{"compound": "orthorhombic CoPdAu2Ni3", "space_group": "Imm2, No. 44", "method": "PET-OMat-S (machine-learned potential)", "volume [Å³ per atom]": 13.6}
{"compound": "monoclinic Cu2HgGeS3Se", "space_group": "Cm, No. 8", "system": "arsenic replacing selenium, substitution level 1/4", "method": "r²SCAN", "substitution energy [eV]": 0.92}
{"compound": "Y2CoZn", "space_group": "Fm-3m", "system": "(110) surface, 12.0 Å film", "method": "PBEsol", "surface energy [J/m²]": 1.19}
{"compound": "orthorhombic TiMo", "space_group": "Pmmn, No. 59", "method": "r²SCAN", "density of states within about 0.4 eV of the Fermi level [states/eV per atom]": 1.100}
{"compound": "orthorhombic Rb2PdSe2", "space_group": "Immm, No. 71", "system": "(100)-oriented surface, film 5.7 angstroms in thickness", "method": "LDA", "remark": "doubtful: it includes the strain energy of another functional's geometry", "surface energy [J/m²]": 0.81}
{"compound": "tetragonal ordered GaP0.25As0.75", "space_group": "P-4m2, No. 115", "system": "nitrogen replacing phosphorus, substitution level 1/4", "method": "HSE06", "remark": "doubtful: it includes the strain energy of another functional's geometry", "substitution energy [eV]": 1.64}
{"compound": "tetragonal CaMg4La5", "space_group": "P4/mmm, No. 123", "system": "(110)-oriented surface, film 8.3 angstroms in thickness", "method": "HSE06", "remark": "doubtful", "density of states within about 0.2 eV of the Fermi level [states/eV per atom]": 0.862}
{"compound": "hexagonal Mg3Y3Ir2Au", "space_group": "P-62m, No. 189", "method": "MACE-MPA-0 (machine-learned potential)", "remark": "without LO-TO splitting", "top optical phonon [cm⁻¹]": 277}